Task: estimate the HSEsol result for FeNiTe in No. 164.
Answer: magnetic moment per atom 1.21 μB per atom

Q: What does r2SCAN give for a (110)-oriented surface of VPt8 in No. 139 (11.7 Å thick layer)?
A: The average distance from each atom to its closest neighbor is 2.654 Å, the film thickness measured between the outermost atomic centers is 9.684 Å and the shortest interatomic distance d_min is 2.596 Å.

Task: estimate the rev-vdW-DF2 result for an isolated sheet of ordered WS1.5Te0.5 in No. 10 (2-layer).
Answer: directionally averaged hole effective mass (harmonic mean) 1.711 m_e

Q: What does LDA give for a molybdenum-for-vanadium substitution (Mo_V) (site 2 of 2) in YInV2O8 in No. 119 (site fraction 1/8) (remark: doubtful: it includes the strain energy of another functional's geometry)?
A: The substitution energy is 2.62 eV.

Task: estimate the r2SCAN result for a (0001)-oriented surface of Ni3Fe in No. 194 (6.0 Å thick layer).
Answer: E_surf 2.19 J/m^2

Q: What does r2SCAN give for a (10-11)-oriented surface of Sc4Ir2Pt in No. 166 (3.8 Å thick layer)?
A: The E_surf is 1.61 J/m^2.

Task: estimate the PBEsol result for a lithium-for-gold substitution (LiAu) in BaMg2Au2 in No. 139 (site fraction 1/10).
Answer: substitution energy 1.42 eV

Task: estimate the PBEsol result for a (100)-oriented surface of rubidium iodate in No. 31 (12.6 Å thick layer).
Answer: valence band maximum below the vacuum level 6.03 eV

Task: estimate the r²SCAN+rVV10 result for a neutral vacant germanium site (VGe) in SnGeBi2Te5 in No. 160 (36-atom host supercell).
Answer: average outward displacement of the defect's nearest neighbors -0.039 Å and largest displacement magnitude among host-lattice atoms 0.281 Å

Task: estimate the PBEsol result for a zinc-for-silver substitution (ZnAg) in TbAgCu4 in No. 216 (site fraction 1/4).
Answer: cell length a 7.016 Å, average distance from the impurity site to the 16 nearest atoms 2.931 Å and volumetric strain based on volume per atom -0.402 %

Task: estimate the MGGAC result for Ag2HgSI2 in No. 36.
Answer: CBM effective mass 0.30 m_e

Q: What does r2SCAN give for Si substituting for Sn (7-fold site) in Ru3Sn7 in Im-3m (1 in 28)?
A: The substitution energy is 0.10 eV.

Q: What does PBEsol give for Ba2MgMoO6 in Fm-3m?
A: The bulk modulus is 135 GPa.

Task: estimate the r2SCAN result for NiAu2Ga2 in No. 156.
Answer: cell length a 4.252 Å, c-axis lattice parameter 5.305 Å, density 11.84 g/cm3, average distance from each atom to its closest neighbor 2.475 Å and mean Ni–neighbor distance (8 nearest neighbors) 2.570 Å

Task: estimate the r2SCAN result for a phosphorus-for-carbon substitution (PC) (next to 6 Zr) in ordered Hf0.5Zr1.5C in No. 164 (site fraction 1/12) (remark: doubtful: the average over energy may be far from the value at the Fermi level itself, and can even change the other way).
Answer: DOS near EF (about ±0.4 eV) 0.728 states/eV per atom

Q: What does MS0 give for a (001)-oriented surface of Ti3MoIr in No. 63 (6.6 Å thick layer)?
A: The E_vac − EF is 4.50 eV.